DFT results

According to DFT (r2SCAN), FeNiAs4 [P2/m] has a number of electrons in occupied 3d states per Fe atom of 7.0, a band center ε_3d − EF of occupied Fe states of -2.03 eV, a number of electrons in occupied 3d states per Ni atom of 8.7, a band center ε_3d − EF of occupied Ni states of -2.88 eV, a number of electrons in occupied 4s states per As atom of 1.7 and a band center ε_4s − EF of occupied As states of -11.31 eV.

According to r2SCAN+rVV10, Tl2CdSnS4 [I-42m] has a number of electrons in occupied 6s states per Tl atom of 1.8, a centroid of the occupied Tl 6s PDOS (E_VBM = 0) of -4.43 eV, a number of electrons in occupied 6p states per Tl atom of 1.0, a number of electrons in occupied 4d states per Cd atom of 10, a centroid of the occupied Cd 4d PDOS (E_VBM = 0) of -8.29 eV and a number of electrons in occupied 5s states per Sn atom of 1.2.

According to r2SCAN+U+rVV10, Fr2LiMoI6 [Fm-3m] has a number of electrons in occupied 4d states per Mo atom of 4.8, a centroid of the occupied Mo 4d PDOS (E_VBM = 0) of -2.79 eV, a number of electrons in occupied 5p states per I atom of 5.5 and a centroid of the occupied I 5p PDOS (E_VBM = 0) of -1.47 eV.

At the DFT (r2SCAN) level, TiVMnFe [P4mm] shows a number of electrons in occupied 3d states per Fe atom of 6.8 and a band center ε_3d − EF of occupied Fe states of -2.61 eV.